compound  space group  theory  remark  result
cubic PdAl<sub>2</sub>  Fm-3m  PBEsol + Boltzmann transport  the same calculation in r2SCAN missed its lab check  electron mean free path at 295 K, as ρλ over the phonon-limited resistivity 13.0 nm; current-weighted electron mean free path at 295 K 13.8 nm
tetragonal Ta<sub>2</sub>Be  I4/mcm  PBEsol + Boltzmann transport  the same calculation in r2SCAN missed its lab check; the mean free path is too short for Boltzmann transport to be reliable  electron mean free path at 295 K, as ρλ over the phonon-limited resistivity (along a) 3.14 nm; electron mean free path at 295 K, as ρλ over the phonon-limited resistivity (along c) 2.97 nm; current-weighted electron mean free path at 295 K (along a) 3.74 nm; current-weighted electron mean free path at 295 K (along c) 3.40 nm
L12 MgAg<sub>3</sub>  -  RPBE + Boltzmann transport  the same calculation in r2SCAN missed its lab check  electron mean free path at 295 K, as ρλ over the phonon-limited resistivity 27.3 nm; current-weighted electron mean free path at 295 K 27.9 nm
tetragonal CaCu<sub>2</sub>Ge<sub>2</sub>  I4/mmm  PBEsol + Boltzmann transport  the same calculation in r2SCAN missed its lab check  electron mean free path at 295 K, as ρλ over the phonon-limited resistivity (along a) 11.9 nm; electron mean free path at 295 K, as ρλ over the phonon-limited resistivity (along c) 13.4 nm; current-weighted electron mean free path at 295 K (along a) 12.5 nm; current-weighted electron mean free path at 295 K (along c) 13.5 nm
hexagonal MgAu<sub>2</sub>Ga  P6<sub>3</sub>/mmc  PBEsol + Boltzmann transport  the same calculation in r2SCAN missed its lab check  electron mean free path at 295 K, as ρλ over the phonon-limited resistivity (along a) 17.5 nm; electron mean free path at 295 K, as ρλ over the phonon-limited resistivity (along c) 13.7 nm; current-weighted electron mean free path at 295 K (along a) 18.3 nm; current-weighted electron mean free path at 295 K (along c) 14.6 nm
cubic LiRuGa<sub>2</sub>  Fm-3m  r2SCAN + Boltzmann transport  this method missed its lab check  electron mean free path at 295 K, as ρλ over the phonon-limited resistivity 3.77 nm; current-weighted electron mean free path at 295 K 4.17 nm
CsCl-type PdAl  -  r2SCAN + Boltzmann transport  this method missed its lab check  electron mean free path at 295 K, as ρλ over the phonon-limited resistivity 11.2 nm; current-weighted electron mean free path at 295 K 14.9 nm
CrB-type vanadium monoboride  -  RPBE + Boltzmann transport  the same calculation in r2SCAN missed its lab check  electron mean free path at 295 K, as ρλ over the phonon-limited resistivity (along a) 13.0 nm; electron mean free path at 295 K, as ρλ over the phonon-limited resistivity (along b) 13.0 nm; electron mean free path at 295 K, as ρλ over the phonon-limited resistivity (along c) 12.8 nm; current-weighted electron mean free path at 295 K (along a) 14.3 nm; current-weighted electron mean free path at 295 K (along b) 14.2 nm; current-weighted electron mean free path at 295 K (along c) 13.8 nm
tetragonal yttrium dicarbide  -  r2SCAN + Boltzmann transport  this method missed its lab check  electron mean free path at 295 K, as ρλ over the phonon-limited resistivity (along a) 6.94 nm; electron mean free path at 295 K, as ρλ over the phonon-limited resistivity (along c) 8.34 nm; current-weighted electron mean free path at 295 K (along a) 7.56 nm; current-weighted electron mean free path at 295 K (along c) 8.35 nm
full-Heusler LiIrGa<sub>2</sub>  -  RPBE + Boltzmann transport  the same calculation in r2SCAN missed its lab check  electron mean free path at 295 K, as ρλ over the phonon-limited resistivity 4.15 nm; current-weighted electron mean free path at 295 K 4.60 nm
half-Heusler MgNiBi  F-43m  r2SCAN + Boltzmann transport  this method missed its lab check  electron mean free path at 295 K, as ρλ over the phonon-limited resistivity 11.3 nm; current-weighted electron mean free path at 295 K 11.8 nm
C49 titanium disilicide  -  RPBE + Boltzmann transport  the same calculation in r2SCAN missed its lab check  electron mean free path at 295 K, as ρλ over the phonon-limited resistivity (along a) 13.0 nm; electron mean free path at 295 K, as ρλ over the phonon-limited resistivity (along b) 10.8 nm; electron mean free path at 295 K, as ρλ over the phonon-limited resistivity (along c) 13.3 nm; current-weighted electron mean free path at 295 K (along a) 14.3 nm; current-weighted electron mean free path at 295 K (along b) 11.9 nm; current-weighted electron mean free path at 295 K (along c) 14.3 nm